DFT results

hydroxylated α-cristobalite SiO$_2$(101) (single silanols, 4.9 OH/nm²), reaction O-GaMe2* + OH → O-GaMe(CH2)* + H2O (hydrogen abstraction by a radical; following O-H* + GaMe3 → O-GaMe2* + CH4; the grafted Ga is bonded to one O and one OH of the surface), cell area 1.63 nm² by r2SCAN+rVV10 (remark: not checked against measurements; a lower path may exist; depends by tenths of an eV on whether the radical is hydrogen-bonded; depends on whether the radical takes a hydrogen bond; the saddle may be that of another motion) -> activation energy E$_a$ measured from the adsorbed state 0.37 eV, TS energy relative to isolated reactants -0.23 eV, E$_a$,rev (from adsorbed products) 0.79 eV
otherwise H-passivated Si(001)-(2×1) surface, band of the Si-Cl stretch of Cl bonded to Si (one mode per cell) at the reacting site before the step Cl* + H* → HCl(g) (with one atom from each of two neighbouring top atoms that aren't dimerised (SiH-Cl and SiH-H); each site atom also has an outer H), 2.4 nm² surface cell by PBEsol (remark: not checked against measurements; rough, from few k-points) -> in-plane infrared intensity I$_x$ + I$_y$ per cell 8.0 km/mol
HfO2 (space group Pca21), La on Hf's site, charge +1, spin 1, about C1 symmetry, nucleus: O with 1 O at 2.08 Å, 2 Hf at 2.10 to 2.11 Å and 1 La at 2.31 Å, 5.23 Å from the atom with the most spin by HSE06 (remark: a lower, rearranged state exists; the defect's images may have set the spin's place; the electron may be partly the host's own) -> Fermi contact hyperfine coupling a$_{iso}$ of ¹⁷O -28.9 MHz, anisotropic ¹⁷O hyperfine coupling constant b (A∥ = a + 2b) -44.0 MHz, ¹⁷O quadrupolar coupling constant C$_Q$ -9.10 MHz, electric field gradient asymmetry parameter 0.38, Voronoi spin population of the atom 0.534 electrons, site-projected net spin of s character (PAW sphere) 0.011 electrons
breaking of the Si-O bond in a cluster model of SiO$_2$, SiF$_3$-OSiH$_3$, on reaction with HF in the aqueous phase, plus 2 explicit H2O, etchant conc. 1 M, proceeding associatively by ωB97M-V/C-PCM//B3LYP-D4 (remark: this method missed its lab check) -> ΔG$_{RC}$ relative to isolated reactants (T = 25 °C) 29.6 kJ mol⁻¹, Gibbs free energy of the first transition state (Si-F bond formation and H transfer) relative to the separated reactants at 25 °C 40.5 kJ mol⁻¹, ΔG of the first intermediate (adduct) vs. separated reactants at 25 °C 29.4 kJ mol⁻¹, Gibbs free energy of TS2 (Si–O bond formation with H transfer) relative to the separated reactants at 25 °C 59.1 kJ mol⁻¹, ΔG(separated reactants → adduct Int2) at 25 °C 15.5 kJ mol⁻¹, free energy of the third transition state (Si-O bond breaking) with respect to the isolated reactants at 25 °C 41.6 kJ mol⁻¹
encounter complex in the gas-phase protolytic reaction of WOF$_4$ with PH$_3$ yielding WO(PH$_2$)F$_3$ and HF, total electron spin 0 by ωB97X-D3(BJ) -> H–F distance (bond formed in the reaction) 3.28 Å, hydrogen-fluorine bond order from Mayer analysis for the bond that the reaction forms 0.00
AlN (aluminium nitride), aluminum-site rhenium, charge +2, spin 1, about C3v symmetry, nucleus: N with 3 Al at 1.96 Å and 1 Re at 1.97 Å, 1.97 Å from the atom with the most spin by PBEsol on HSE06 geometries -> isotropic part of the nitrogen-14 hyperfine tensor -1.42 MHz, ¹⁴N anisotropic hyperfine constant b (A∥ = a + 2b) -1.76 MHz, C$_Q$(¹⁴N) 1.28 MHz, Voronoi spin population of the atom 0.138 electrons
TaN (space group P-62m), dissolved Be, rich limits set by the pure elements or spontaneous vacancies, ignoring other compounds by optB86b-vdW on r2SCAN geometries (remark: the same calculation in r2SCAN missed its lab check; may not be converged with the cell's size; this route is in doubt) -> activation energy for Ta-vacancy-mediated diffusion at equilibrium under Ta-rich conditions, referenced to the most stable site 6.86 eV, Q (V_Ta mechanism, equilibrium, N-rich, from the most stable site) 4.18 eV
single adatom of W on the Ta(110) substrate capped with one pseudomorphic Mo layer by transition-state theory on r2SCAN+rVV10 (remark: not checked against measurements; the added element's arrangement is assumed; the prefactor is assumed, and may be tenfold off) -> exchange rate per path with a surface atom at 25 °C 4.4e-07 s⁻¹, exchange rate per path with a surface atom at 100 °C 0.0021 s⁻¹, exchange rate per path with a surface atom at 250 °C 32 s⁻¹, exchange rate per path with a surface atom at 400 °C 6700 s⁻¹
beta-trisilicon tetranitride, complex of silicon on the nitrogen site and silicon-site boron, on N bonded to 3 Si at 1.73 Å on average, magnetization 1 μB per cell at charge +1 and 0 μB per cell at charge 0 by r²SCAN (remark: the same atoms are lower as another defect; such values missed their lab check) -> full width at half maximum of the emission band at 0 K for electron capture at charge +1 0.70 eV
pristine (1$\bar{1}$02) facet of α-Al$_2$O$_3$, etch step (*Cl)2(*O)2AlCl → the surface without it + AlCl3(g) (AlCl3 leaving; once the site has reacted with 3 HCl), cell area 1.22 nm² by r2SCAN+rVV10 (remark: the saddle covers only part of the step; so low a frequency is only rough) -> ν$_{imag}$(TS) (lower bound) 37 cm^-1
amorphous oxide of Ga and Zn in the atomic ratio 1:1, Ga atom (neighbours O at 1.82, 1.83, 1.83 and 1.86 Å; nearest metal Ga at 3.00 Å; 4.67 Å from the defect) at an O vacancy holding one H (charge 0; as H on metal; the missing O was bonded to 3 Ga; nearest metals Ga at 1.9 Å, Ga at 2.0 Å, Ga at 2.4 Å, Zn at 2.9 Å and Zn at 3.4 Å) by HSE06 on r2SCAN geometries (remark: a learned potential made the glass; it may ionize in a larger cell; this form is never the stable one in HSE06) -> spin-up minus spin-down s-electron count in the atomic PAW sphere 0.005 electrons, l = 1 projected spin population in the atom's PAW augmentation sphere 0.003 electrons, d-orbital spin population in the atom's PAW sphere 0.001 electrons
GaAs (gallium monoarsenide), gallium-site iridium, μ$_{tot}$(q = +2) = 0 μB, μ$_{tot}$(q = +1) = 1 μB by HISS (remark: such values missed their lab check) -> vertical emission energy for radiative electron capture at charge state +2 1.42 eV, vertical absorption energy for exciting a valence band electron to the defect at charge +2 0.30 eV